compound & space group & system & method & cell volume per atom [Å3/atom] \\
\hline
HfMo3O6 & C2 & - & DFT-r2SCAN & 12.0 \\
ordered MgTe0.8S0.2 & I-4, no. 82 & - & r²SCAN+rVV10 & 30.8 \\
Na2TeI6 & P21/c & - & r²SCAN+rVV10 & 37.1 \\
Au3SeF & P1 & - & r²SCAN+rVV10 & 19.0 \\
ScGa2CrSe6 & Cm, no. 8 & - & r²SCAN+rVV10 & 22.9 \\
NbPdS3 & C2/c & - & r²SCAN+rVV10 & 18.8 \\
Ac2MoO5 & Pnma, no. 62 & - & DFT-r2SCAN & 17.2 \\
Zr2As2Te & Pnma & - & r²SCAN+rVV10 & 22.0 \\
NaCoTaS3 & P3m1, no. 156 & - & DFT-r2SCAN & 17.7 \\
Cr2OsC & R-3m, no. 166 & no spin & DFT-r2SCAN & 10.7 \\
Na2Ni2(SO4)3 & C2/c, no. 15 & - & r²SCAN+U & 12.3 \\
Ba3Ge2 & R-3, no. 148 & - & DFT-r2SCAN & 39.8 \\
Co6PdPt & P4/mmm, no. 123 & - & DFT-r2SCAN & 12.1 \\
Ge2Se5 & I41/acd & - & r²SCAN+rVV10 & 30.1 \\
NaCr3Se5 & Cmcm, no. 63 & - & DFT-r2SCAN & 20.3 \\
ZnIn2As2Te & Pmn21, no. 31 & - & DFT-r2SCAN & 28.5 \\